Formula & Space group & Case & Theory & Reflectance difference between polarizations at 555 nm [points] \\
\hline
MgAl2Zr6N9 & R3m, rhombohedral & - & r2SCAN & 2 \\
Au10Ga2Al33N35 & P3m1, trigonal & - & r2SCAN & 3 \\
K4NaAlP2 & Ibam, orthorhombic & - & r2SCAN & 11 \\
Sr3LaNi4H12 & Im-3m, cubic & - & r2SCAN & 0 \\
Sr2TiWO6 & Fm-3m, cubic & - & r2SCAN & 0 \\
Sc18O4N13H & P4/mmm & - & r2SCAN & 2 \\
Sc5HfTi2N8 & C2/m, monoclinic & - & r2SCAN & 1 \\
RbK3Mg2Sb2 & P4mm, tetragonal & - & r2SCAN & 5 \\
Y4AsTe3 & Pm-3m, cubic & - & r2SCAN & 0 \\
Sc3CO2 & Immm, orthorhombic & - & r2SCAN & 7 \\
K7GaAs2 & Immm, orthorhombic & wavelength: 555, thickness: 200 & r2SCAN & 4 \\
Y6SbS6 & R-3 & - & r2SCAN & 1 \\
SrPr3Te4 & Pm-3m, cubic & - & r2SCAN & 0 \\
Cs3Ge & C2 & wavelength: 555, thickness: 200 & r2SCAN & 4 \\
Mg2HfZr3N6 & C2 & - & r2SCAN & 4 \\
Mg8Ti2CO9 & R-3m, rhombohedral & - & r2SCAN & 17 \\
Cs7GaAs2 & Immm, orthorhombic & wavelength: 555, thickness: 200 & r2SCAN & 7 \\
W12O32N & Amm2, orthorhombic & wavelength: 555, thickness: 200 & r2SCAN & 11 \\
Sc3HfN4 & Pm-3m, cubic & - & r2SCAN & 0 \\
Cu12MgAl3S16 & I-43m & - & r2SCAN & 0 \\
LiZrSe2 & I41/amd & wavelength: 555, thickness: 200 & PBEsol & 0 \\
Li2Ca6Sc4O11 & R3m, rhombohedral & wavelength: 555, thickness: 200 & r2SCAN & 4 \\
Cu5S2Cl3 & C2, monoclinic & wavelength: 555, thickness: 200 & PBEsol & 3 \\
MgSc3CO3 & Pm-3m, cubic & - & r2SCAN & 0 \\